Calculated properties

Calculations on monoclinic KZrNO5 in C2/c, #15 with PBEsol yield a calculated bandgap energy of 2.84 eV.
Calculations on rhombohedral MgZn4S4Se in R3m, #160 with PET-OMAD-S+D3(BJ) (machine-learned potential) yield a heat of formation of -0.93 eV atom⁻¹.
Calculations on ScLaPt2Al2 in P-3m1 with HSE06 (remark: without LO-TO splitting) yield a maximum zone-center phonon frequency (no LO-TO splitting) of 326 cm^-1.
Calculations on trigonal Ru3As2 in P-3m1, #164 with PBEsol yield a unit-cell edge length a of 3.963 angstrom, a cell parameter along the c axis of 5.507 angstrom, a mass density of 10.04 g/cm3 and an average nearest-neighbor distance ⟨dNN⟩ of 2.417 angstrom.
With PBEsol, we obtain for monoclinic Ag2PbSnS2Se2 in C2, #5 a transverse sound velocity vt of the polycrystalline aggregate of 1.290 km s⁻¹ and a θD from the mean sound velocity of 148.4 K.
With PBE0, we obtain for trigonal CaZn2As2 in P-3m1, #164 (ε_biax = -3% in the (0001) plane, all other strains zero) a calculated bandgap energy of 1.99 eV.
With optPBE-vdW, we obtain for orthorhombic BeCdSeTe in Pmm2, #25 ((100) plane strained biaxially by +1%) a calculated bandgap energy of 0.77 eV.
Calculations on tetragonal Sr2PdH4 in I4/mmm, #139 with PBEsol yield an atomic volume of 14.3 Å^3/atom.
Calculations on monoclinic CaPbS2 in C2/m, #12 with optB88-vdW (remark: doubtful: it includes the strain energy of another functional's geometry) yield a heat of formation of -1.57 eV atom⁻¹.
Calculations on Ca2Au2Ag2Si3Ge in C2 with r²SCAN yield a heat of formation of -0.41 eV atom⁻¹.
With HSE06, we obtain for hexagonal SnAs in P6_3/mmc, #194 (remark: doubtful) a mean Fermi velocity ⟨vF⟩ of 12.58 10⁵ m/s.
Calculations on Ag3PO4 in P-3m1 with optB86b-vdW yield a calculated bandgap energy of 0.32 eV.
With PET-MAD-S 1.6 (machine-learned potential), we obtain for trigonal ordered Sn0.5Ge0.25Si0.25 in P3m1, #156 a c44 of 22.16 GPa, a Hill-averaged Poisson ratio of 0.291, a calculated Vickers hardness (empirical relation) of 3.846 GPa, a polycrystalline P-wave velocity of 4.167 km s⁻¹, a transverse sound velocity vt of the polycrystalline aggregate of 2.261 km s⁻¹ and a θD from the mean sound velocity of 246.8 K.
With LDA, we obtain for tetragonal B2AsN in P-4m2, #115 ((001) plane strained biaxially by +1%) an E_strain of 2.505 meV/atom and a half-trace of the in-plane stress tensor (compression negative) of 4.496 GPa.
With HSE06, we obtain for trigonal GaAlNP in P3m1, #156 (P = 3 GPa) an atomic volume of 15.1 Å^3/atom.
Calculations on orthorhombic CaLaCu in Cmcm, #63 (in the unit cell of CaLaNi) with PBEsol yield a lowest optical phonon frequency at Γ (imaginary shown as negative) of 49.63 cm^-1.